Formula & Space group & System & Theory & Remark & Result \\
\hline
zeta′-Au$_5$Sn & - & Mo on the Sn site, 1/4 substitution & r²SCAN & - & N(E) within ~0.4 eV of E$_F$ 0.411 states/eV per atom \\
Sc$_2$Y$_3$ & No. 166 & neutral Sc vacancy, supercell size: 35 atoms & GGA-PBEsol & - & N(E) within ~0.4 eV of E$_F$ 1.602 states/eV per atom \\
AlGaMg$_4$Pd$_2$ & No. 187 & Au on the Pd site (next to 3 Al and 8 Mg), 1/8 substitution & GGA-PBEsol & doubtful & N(E) within ~0.4 eV of E$_F$ 0.258 states/eV per atom \\
Ca$_2$LaN$_2$ & No. 166 & - & HSE06+D3(BJ) & - & N(E) within ~0.4 eV of E$_F$ 0.140 states/eV per atom \\
CsCu$_4$S$_3$ & No. 123 & Co on the Cu site, 1/16 substitution & HSEsol & - & N(E) within ~0.4 eV of E$_F$ 0.288 states/eV per atom; spin polarisation of the electronic states near the Fermi level 23.61 %; net spin magnetic moment per cell 0.992 μ_B; largest local spin magnetic moment μ$_{spin}$ 2.408 μ_B \\
Sr3TiFe2O9 & P-3m1 & - & PBEsol+U & - & N(E) within ~0.4 eV of E$_F$ 0.318 states/eV per atom; spin polarisation of the electronic states near the Fermi level 21.50 %; largest local spin magnetic moment μ$_{spin}$ 3.906 μ_B \\
Ca$_2$Pt$_4$Sn$_3$Zn & No. 115 & neutral native Pt interstitial, supercell size: 30 atoms & r²SCAN & - & N(E) within ~0.4 eV of E$_F$ 0.444 states/eV per atom \\
Co2AlSi2 & P-3m1 & Li substituting for Al, 16.7% Li & HSE & - & N(E) within ~0.4 eV of E$_F$ 0.281 states/eV per atom \\